DFT results

With DD-PBE0 on HSE06 geometries, we obtain for an Os atom occupying a Hf lattice site in baddeleyite-type HfO2 (charge +3, spin 1/2, about C1 symmetry, nucleus: Hf with 7 O at 2.03 to 2.27 Å, 3.46 Å from the atom with the most spin) (remark: hardly checked against measurements for such a metal; the isotropic part lacks core polarization) an isotropic hyperfine coupling constant of ¹⁷⁷Hf of 16.1 MHz and a dipolar ¹⁷⁷Hf hyperfine coupling constant T (A∥ = a_iso + 2T) of 1.91 MHz.